Simulation summary

According to r²SCAN with HSE06 band edges, Zn on Ga's site in ZnGa2SiAs4 in I-42m has an acceptor ionization energy (0/−1) of 0.02 eV and a (0/−1) defect level below the bottom of the conduction band of 1.66 eV.
According to DD-RSH-CAM, a v_C center in Al₃BC₃ in P6₃cm, no. 185 (Wyckoff 6c, x = 0.33, y = 0, z = 0.02) (remark: further charges may be stable) has a (+2/+1) defect level above the top of the valence band of 1.51 eV, a (+2/+1) defect level below the bottom of the conduction band of 1.41 eV, a (+1/0) defect level above the top of the valence band of 1.94 eV, a donor ionization energy (+1/0) of 0.98 eV, an acceptor ionization energy (0/−1) of 2.69 eV and a (0/−1) defect level below the bottom of the conduction band of 0.22 eV.
At the r²SCAN+rVV10 with HSE06 band edges level, In on Cd's site in Ag2CdSnS4 in I-42m shows a (+1/0) defect level above the top of the valence band of 1.29 eV and a donor ionization energy (+1/0) of 0.02 eV.
According to r²SCAN with HSE06 band edges, an Er_Ca center in ordered CaHf₀.₅Zr₀.₅O₃ in P2₁/c, no. 14 (remark: further charges may be stable; 4f levels left out) has a (+1/0) defect level above the top of the valence band of 5.50 eV and a donor ionization energy (+1/0) of 0.35 eV.